Computed values

## SiO2 on Si(001) under 1.5% biaxial tension, Si atom (bonded to 1 H at 1.47 Å, 2 O at 1.62 to 1.75 Å and 1 Si at 2.32 Å; bonded to the added H; 0.2 Å into the Si from the interface) at interstitial H (charge +1; 0.4 Å into the amorphous SiO2 from the interface) in a stack
PBEsol ΔSCF on HSE06 geometries results
remark: atoms' shifts narrowly missed their lab check; one small model of the interface; includes a wider rearrangement of the stack; the frozen core made Si's shifts 12% too large in test molecules
Si 2p BE shift vs. the same atom without the defect: 0.47 eV
initial-state component of the Si 2p CLS vs. the same atom in the defect-free cell: 0.60 eV
Si 2p chemical shift due to final-state effects, relative to the same atom in the defect-free system: -0.13 eV